{"compound": "InAlSb2", "space_group": "P3m1", "system": "+4.5% biaxial strain in (11-20), no Poisson relaxation", "method": "DFT-r2SCAN", "average nearest-neighbour interatomic distance [Å]": 2.800, "minimum first-shell distance around Sb [Å]": 2.780, "largest Sb–ligand distance in the first coordination shell [Å]": 2.958}
{"compound": "CdSnP2", "space_group": "I-42d", "system": "on the lattice of CdGeP2", "method": "DFT-r2SCAN", "average nearest-neighbour interatomic distance [Å]": 2.437, "average distance from the Sn site to its 4 nearest neighbors [Å]": 2.428}
{"compound": "TaN2F4", "space_group": "P-1", "system": "at the lattice parameters of VN2F4", "method": "rVV10", "average nearest-neighbour interatomic distance [Å]": 1.730, "average distance from the Ta site to its 6 nearest neighbors [Å]": 2.041}
{"compound": "Sr2IrZnC", "space_group": "P4/mmm", "system": "at the lattice parameters of Sr2IrAuC", "method": "DFT-r2SCAN", "average nearest-neighbour interatomic distance [Å]": 2.535, "average distance from the Zn site to its 8 nearest neighbors [Å]": 3.348}
{"compound": "HgSb2Se2Cl2", "space_group": "C2/m", "system": "+2.4% biaxial strain in (001), no Poisson relaxation", "method": "DFT-r2SCAN", "average nearest-neighbour interatomic distance [Å]": 2.802, "minimum first-shell distance around Se [Å]": 2.633, "largest Se–ligand distance in the first coordination shell [Å]": 2.812}
{"compound": "Sn2STe", "space_group": "Pmn2_1", "system": "at the lattice parameters of Ge2STe", "method": "r2SCAN+rVV10", "average nearest-neighbour interatomic distance [Å]": 2.725, "average distance from the Sn site to its 3 nearest neighbors [Å]": 2.754}
{"compound": "VMo2W3", "space_group": "P4/mmm", "system": "on the lattice of VNb2W3", "method": "DFT-r2SCAN", "average nearest-neighbour interatomic distance [Å]": 2.746, "average distance from the Mo site to its 14 nearest neighbors [Å]": 2.941}
{"compound": "SrHfO3", "space_group": "Cmcm", "system": "+3% biaxial strain in (010), no Poisson relaxation", "method": "DFT-r2SCAN", "average nearest-neighbour interatomic distance [Å]": 2.220, "minimum first-shell distance around Hf [Å]": 2.083, "largest Hf–ligand distance in the first coordination shell [Å]": 2.131}
{"compound": "CoNi5", "space_group": "Cmmm", "system": "at the lattice parameters of CoCu5", "method": "DFT-r2SCAN", "average nearest-neighbour interatomic distance [Å]": 2.506, "average distance from the Ni site to its 12 nearest neighbors [Å]": 2.536}
{"compound": "ZrCuPdAl", "space_group": "F-43m", "system": "at the lattice parameters of ZrIrPdAl", "method": "DFT-r2SCAN", "average nearest-neighbour interatomic distance [Å]": 2.760, "average distance from the Cu site to its 8 nearest neighbors [Å]": 2.760}
{"compound": "RuPt", "space_group": "P4/mmm", "system": "sheared by +1.8% between the [100] and [001] axes", "method": "DFT-r2SCAN", "average nearest-neighbour interatomic distance [Å]": 2.712, "minimum first-shell distance around Pt [Å]": 2.712, "largest Pt–ligand distance in the first coordination shell [Å]": 2.753}
{"compound": "In5NP4", "space_group": "R3m", "system": "uniaxial [0001] strain of +3%, laterally clamped", "method": "DFT-r2SCAN", "average nearest-neighbour interatomic distance [Å]": 2.457, "minimum first-shell distance around In [Å]": 2.194, "largest In–ligand distance in the first coordination shell [Å]": 2.609}
{"compound": "L21 MnFe2Si", "system": "sheared by +3.6% between the [110] and [001] axes", "method": "DFT-r2SCAN", "average nearest-neighbour interatomic distance [Å]": 2.358, "minimum first-shell distance around Mn [Å]": 2.368, "largest Mn–ligand distance in the first coordination shell [Å]": 2.436}
{"compound": "Ta2Nb2CN", "space_group": "P3m1", "system": "+2% biaxial strain in (0001), no Poisson relaxation", "method": "DFT-r2SCAN", "average nearest-neighbour interatomic distance [Å]": 2.200, "minimum first-shell distance around Ta [Å]": 2.180, "largest Ta–ligand distance in the first coordination shell [Å]": 2.206}
{"compound": "NbRu2In", "space_group": "R-3m", "system": "at the lattice parameters of CrRu2In", "method": "DFT-PBEsol", "average nearest-neighbour interatomic distance [Å]": 2.654, "average distance from the Nb site to its 8 nearest neighbors [Å]": 2.656}
{"compound": "Cd2Zn2S3Se", "space_group": "Cmm2", "system": "+3.6% uniaxial strain along [010], other dimensions held", "method": "DFT-r2SCAN", "average nearest-neighbour interatomic distance [Å]": 2.446, "minimum first-shell distance around Zn [Å]": 2.382, "largest Zn–ligand distance in the first coordination shell [Å]": 2.503}
{"compound": "Cd2SiO4", "space_group": "I-42d", "system": "at the lattice parameters of Zn2SiO4", "method": "DFT-r2SCAN", "average nearest-neighbour interatomic distance [Å]": 1.741, "average distance from the Cd site to its 4 nearest neighbors [Å]": 2.099}
{"compound": "MgCaO2", "space_group": "Pmmn", "system": "at the lattice parameters of MgCdO2", "method": "DFT-r2SCAN", "average nearest-neighbour interatomic distance [Å]": 2.153, "average distance from the Ca site to its 6 nearest neighbors [Å]": 2.321}
{"compound": "Mo5Sn", "space_group": "Cmmm", "system": "on the lattice of Ta5Sn", "method": "DFT-r2SCAN", "average nearest-neighbour interatomic distance [Å]": 2.819, "d_avg (Mo site to first-shell neighbours) [Å]": 3.043}
{"compound": "Hf3Mo2Pd", "space_group": "P4/mmm", "system": "at the lattice parameters of Nb3Mo2Pd", "method": "DFT-r2SCAN", "average nearest-neighbour interatomic distance [Å]": 2.773, "average distance from the Hf site to its 14 nearest neighbors [Å]": 2.975}
{"compound": "C40 CrSi2", "system": "uniaxial [0001] strain of -3.6%, laterally clamped", "method": "DFT-r2SCAN", "average nearest-neighbour interatomic distance [Å]": 2.389, "minimum first-shell distance around Cr [Å]": 2.390, "largest Cr–ligand distance in the first coordination shell [Å]": 2.523}
{"compound": "PdP2", "space_group": "C2/c", "system": "at the lattice parameters of NiP2", "method": "DFT-r2SCAN", "average nearest-neighbour interatomic distance [Å]": 2.154, "average distance from the Pd site to its 4 nearest neighbors [Å]": 2.225}
{"compound": "ScSeH", "space_group": "P-6m2", "system": "at the lattice parameters of ScSH", "method": "DFT-r2SCAN", "average nearest-neighbour interatomic distance [Å]": 2.244, "average distance from the Se site to its 12 nearest neighbors [Å]": 2.685}
{"compound": "SnSiGe2", "space_group": "Fmm2", "system": "+4.5% biaxial strain in (010), no Poisson relaxation", "method": "DFT-r2SCAN", "average nearest-neighbour interatomic distance [Å]": 2.529, "minimum first-shell distance around Si [Å]": 2.485, "largest Si–ligand distance in the first coordination shell [Å]": 2.663}